DFT results

At the r²SCAN level, Rb2AgS3C3N3 (space group P2_1/c) shows a n(Rb 4p) per atom summed over filled states of 6.0, a VBM-referenced center of mass of the occupied Rb 4p partial DOS of -9.86 eV, a n(Ag 4d) per atom summed over filled states of 9.9, a VBM-referenced center of mass of the occupied Ag 4d partial DOS of -2.53 eV, a n(C 2p) per atom summed over filled states of 2.2 and a VBM-referenced center of mass of the occupied C 2p partial DOS of -4.34 eV. According to r2SCAN+rVV10, SrSb2Se4 (space group Cmcm) has a n(Sb 5s) per atom summed over filled states of 1.9, a VBM-referenced center of mass of the occupied Sb 5s partial DOS of -8.58 eV, a n(Sb 5p) per atom summed over filled states of 2.4, a n(Se 4p) per atom summed over filled states of 4.8 and a VBM-referenced center of mass of the occupied Se 4p partial DOS of -2.67 eV. At the r²SCAN level, Rb3KZn2F9 (space group P-3m1) shows a n(F 2p) per atom summed over filled states of 5.8 and a DOS-weighted average of E − E_F over occupied F 2p states of -1.89 eV. At the r²SCAN level, GaMo2B (space group P6_3/mmc) shows a n(Mo 4d) per atom summed over filled states of 5.2, a DOS-weighted average of E − E_F over occupied Mo 4d states of -3.05 eV, a n(Ga 4s) per atom summed over filled states of 1.1, a DOS-weighted average of E − E_F over occupied Ga 4s states of -6.63 eV, a n(Ga 4p) per atom summed over filled states of 2.0 and a DOS-weighted average of E − E_F over occupied Ga 4p states of -3.25 eV. At the r2SCAN+rVV10 level, Sn3Ga2Br8 (space group C2/m) shows a n(Br 4p) per atom summed over filled states of 5.3 and a VBM-referenced center of mass of the occupied Br 4p partial DOS of -2.83 eV. At the r²SCAN level, CoGa2Al6 (space group P-62m) shows a n(Co 3d) per atom summed over filled states of 8.1, a DOS-weighted average of E − E_F over occupied Co 3d states of -1.97 eV, a n(Ga 4s) per atom summed over filled states of 1.1, a DOS-weighted average of E − E_F over occupied Ga 4s states of -6.41 eV, a n(Ga 4p) per atom summed over filled states of 2.4 and a DOS-weighted average of E − E_F over occupied Ga 4p states of -3.54 eV. At the r²SCAN level, Pt9Pd2Sb (space group P4/mmm) shows a n(Pd 4d) per atom summed over filled states of 9.3, a DOS-weighted average of E − E_F over occupied Pd 4d states of -2.68 eV, a n(Pt 5d) per atom summed over filled states of 9.0, a DOS-weighted average of E − E_F over occupied Pt 5d states of -3.33 eV, a n(Sb 5s) per atom summed over filled states of 1.6 and a DOS-weighted average of E − E_F over occupied Sb 5s states of -10.52 eV. According to r²SCAN, AuSr2Ba5 (space group Cmc2_1) has a n(Ba 5p) per atom summed over filled states of 6.0, a DOS-weighted average of E − E_F over occupied Ba 5p states of -14.67 eV, a n(Au 5d) per atom summed over filled states of 9.9 and a DOS-weighted average of E − E_F over occupied Au 5d states of -4.42 eV. According to r²SCAN, ordered BaIn0.5Ga1.5Sn2 (space group P-4m2) has a n(Ba 5p) per atom summed over filled states of 6.0, a DOS-weighted average of E − E_F over occupied Ba 5p states of -14.47 eV, a n(In 5s) per atom summed over filled states of 1.3, a DOS-weighted average of E − E_F over occupied In 5s states of -5.63 eV, a n(In 5p) per atom summed over filled states of 2.1 and a DOS-weighted average of E − E_F over occupied In 5p states of -3.65 eV. According to r2SCAN+U+rVV10, MnBaTl2Cl6 (space group P2_1/c) has a n(Tl 6s) per atom summed over filled states of 2.0, a VBM-referenced center of mass of the occupied Tl 6s partial DOS of -3.16 eV, a n(Tl 6p) per atom summed over filled states of 0.8, a n(Ba 5p) per atom summed over filled states of 6.0, a VBM-referenced center of mass of the occupied Ba 5p partial DOS of -11.38 eV and a n(Mn 3d) per atom summed over filled states of 5.2. At the r²SCAN level, PaGaF6 (space group Fm-3m) shows a n(Pa 5f) per atom summed over filled states of 1.4, a VBM-referenced center of mass of the occupied Pa 5f partial DOS of -3.75 eV, a n(F 2p) per atom summed over filled states of 5.4 and a VBM-referenced center of mass of the occupied F 2p partial DOS of -3.70 eV. At the r²SCAN level, Ga4Cu2Ba3 (space group P-6m2) shows a n(Ga 4p) per atom summed over filled states of 2.6 and a DOS-weighted average of E − E_F over occupied Ga 4p states of -1.97 eV. At the r²SCAN level, Cu2FeLa6 (space group P2_1/c) shows a n(Cu 3d) per atom summed over filled states of 9.7 and a DOS-weighted average of E − E_F over occupied Cu 3d states of -3.24 eV. At the r²SCAN level, 2H-InAgO2 shows a n(O 2p) per atom summed over filled states of 5.0 and a VBM-referenced center of mass of the occupied O 2p partial DOS of -3.11 eV. According to r²SCAN, Pt4LaCa (space group F-43m) has a n(La 5d) per atom summed over filled states of 2.4, a DOS-weighted average of E − E_F over occupied La 5d states of -3.16 eV, a n(La 4f) per atom summed over filled states of 0.2, a DOS-weighted average of E − E_F over occupied La 4f states of -2.52 eV, a n(Pt 5d) per atom summed over filled states of 9.0 and a DOS-weighted average of E − E_F over occupied Pt 5d states of -3.37 eV. At the r²SCAN level, SnZn4Ag3Sr2 (space group P-4m2) shows a n(Ag 4d) per atom summed over filled states of 9.9, a DOS-weighted average of E − E_F over occupied Ag 4d states of -5.18 eV, a n(Zn 3d) per atom summed over filled states of 10, a DOS-weighted average of E − E_F over occupied Zn 3d states of -7.52 eV, a n(Sn 5s) per atom summed over filled states of 1.7 and a DOS-weighted average of E − E_F over occupied Sn 5s states of -7.44 eV. At the r²SCAN level, Cu8As2P (space group Immm) shows a n(Cu 3d) per atom summed over filled states of 9.7, a DOS-weighted average of E − E_F over occupied Cu 3d states of -3.43 eV, a n(As 4s) per atom summed over filled states of 1.8, a DOS-weighted average of E − E_F over occupied As 4s states of -11.61 eV, a n(As 4p) per atom summed over filled states of 4.1 and a DOS-weighted average of E − E_F over occupied As 4p states of -4.34 eV. According to r²SCAN, CuP2 (space group C2/c) has a n(Cu 3d) per atom summed over filled states of 9.6, a DOS-weighted average of E − E_F over occupied Cu 3d states of -3.69 eV, a n(P 3p) per atom summed over filled states of 3.6 and a DOS-weighted average of E − E_F over occupied P 3p states of -4.71 eV. At the r²SCAN level, Ga3ZnTi12 (space group P4/mmm) shows a n(Ti 3d) per atom summed over filled states of 3.0, a DOS-weighted average of E − E_F over occupied Ti 3d states of -1.26 eV, a n(Zn 3d) per atom summed over filled states of 9.9, a DOS-weighted average of E − E_F over occupied Zn 3d states of -7.02 eV, a n(Ga 4s) per atom summed over filled states of 1.2 and a DOS-weighted average of E − E_F over occupied Ga 4s states of -7.05 eV. According to r2SCAN+rVV10, C34H24N6O10Zn2 (space group P-1) has a n(C 2p) per atom summed over filled states of 2.7, a VBM-referenced center of mass of the occupied C 2p partial DOS of -5.16 eV, a n(O 2p) per atom summed over filled states of 4.8 and a VBM-referenced center of mass of the occupied O 2p partial DOS of -3.41 eV. According to r²SCAN, AgPO4 (space group C2/c) has a n(Ag 4d) per atom summed over filled states of 9.1, a VBM-referenced center of mass of the occupied Ag 4d partial DOS of -3.52 eV, a n(P 3p) per atom summed over filled states of 1.0, a VBM-referenced center of mass of the occupied P 3p partial DOS of -4.94 eV, a n(O 2p) per atom summed over filled states of 4.9 and a VBM-referenced center of mass of the occupied O 2p partial DOS of -2.88 eV. At the r²SCAN level, Ga4Ni6Y (space group P-6m2) shows a n(Y 4d) per atom summed over filled states of 2.1, a DOS-weighted average of E − E_F over occupied Y 4d states of -2.75 eV, a n(Ni 3d) per atom summed over filled states of 8.9, a DOS-weighted average of E − E_F over occupied Ni 3d states of -1.90 eV, a n(Ga 4s) per atom summed over filled states of 1.2 and a DOS-weighted average of E − E_F over occupied Ga 4s states of -7.13 eV. At the r²SCAN level, Y2RuIrGa4 (space group Amm2) shows a n(Ga 4s) per atom summed over filled states of 1.1, a DOS-weighted average of E − E_F over occupied Ga 4s states of -6.79 eV, a n(Ga 4p) per atom summed over filled states of 2.2 and a DOS-weighted average of E − E_F over occupied Ga 4p states of -3.04 eV. At the r2SCAN+rVV10 level, Pd2AgF11 (space group Ibam) shows a n(Ag 4d) per atom summed over filled states of 9.2, a VBM-referenced center of mass of the occupied Ag 4d partial DOS of -3.16 eV, a n(Pd 4d) per atom summed over filled states of 7.5, a VBM-referenced center of mass of the occupied Pd 4d partial DOS of -3.77 eV, a n(F 2p) per atom summed over filled states of 5.5 and a VBM-referenced center of mass of the occupied F 2p partial DOS of -2.83 eV.